Computed values

* AlCuMg₃RhY₃ in P6̄, no. 174: r2SCAN meta-GGA 4d-projected electron count per Y site in the occupied bands 2.3, mean energy of the filled yttrium 4d states measured from the Fermi level -1.76 eV, 4d-projected electron count per Rh site in the occupied bands 8.5, mean energy of the filled rhodium 4d states measured from the Fermi level -2.45 eV, 3d-projected electron count per Cu site in the occupied bands 9.8, mean energy of the filled copper 3d states measured from the Fermi level -3.13 eV
* ordered CaTe₀.₂Se₀.₈ in I4/m, no. 87: r2SCAN+rVV10 B_0 51 GPa
* Ti15NbO32 in P-4m2: r2SCAN+U B_0 195 GPa
* Ca6Au5Sn in Immm: r2SCAN meta-GGA volume per atom 24.3 A^3/atom